First-principles data

InGaBAs3 [P3m1], on the lattice of InGaBP3
functional: SCAN
calculated band gap Eg: 0.00 eV

ordered HgSe0.4Te0.6 [C2], (001)-plane biaxial strain: +1.5%
functional: DFT-PBE
lattice constant a: 14.74 Å
lattice parameter b: 6.611 Å
length of lattice vector c: 10.35 Å
theoretical density: 7.368 g/cc
average nearest-neighbor distance: 2.778 Å
shortest Hg–X distance (X in the first shell): 2.729 Å

Hf2Pt2S7Se [Cm]
functional: GLLB-SC
harmonic average of the effective mass of holes over crystal directions: 0.727 m_0

potassium metatantalate [Pnma]
functional: GLLB-SC
harmonic average of the effective mass of holes over crystal directions: 2.048 m_0

HfTiZr2Se8 [C222]
functional: r2SCAN+rVV10
remark: doubtful: it includes the strain energy of another functional's geometry
ΔHf: -1.32 eV atom⁻¹

KLaTi2O6 [Pmm2]
functional: DFT-r2SCAN
calculated minimum vertical band gap: 2.616 eV

trigonal tellurium [P3121], (0001)-plane biaxial strain: +0.5%
functional: DFT-r2SCAN
harmonic average of the effective mass of holes over crystal directions: 0.289 m_0
expt.: unstrained Te (P3121): hole mass 0.19 m_e

Sn2Ge2SeTe3, nanosheet
functional: DFT (LDA)
remark: doubtful: the gap is so narrow that the bands may be inverted
electron band mass: 0.29 m_0

PbSnO2 [P4mm], -2% uniaxial strain along [001]
functional: HSE06@PBE
calculated band gap Eg: 1.08 eV

PrAu2Cd [Fm-3m]
functional: DFT-PBEsol
remark: not the ground state
lattice constant a: 6.983 Å
theoretical density: 12.62 g/cc
average nearest-neighbor distance: 3.024 Å
shortest Au–X distance (X in the first shell): 3.024 Å
d_max from Au to its first coordination shell: 3.024 Å

In2Sb2Se3Te3 [Cm]
functional: r2SCAN+rVV10
remark: doubtful: it includes the strain energy of another functional's geometry
ΔHf: -0.32 eV atom⁻¹

NbWSSe3 [P3m1]
functional: GFN1-xTB (tight binding)
remark: doubtful: it relaxed to a cell whose proportions differ from the given one's by over 8%
density of states within about 0.2 eV of the Fermi energy: 0.799 states/eV per atom